Calculated properties

In4 Pb1 Te7 (P-3m1)
functional: DFT (LDA)
remark: doubtful: it includes the strain energy of another functional's geometry
formation energy per atom: -0.28 eV/atom

CaSrF4 (R-3m)
functional: optB88-vdW
formation energy per atom: -4.45 eV/atom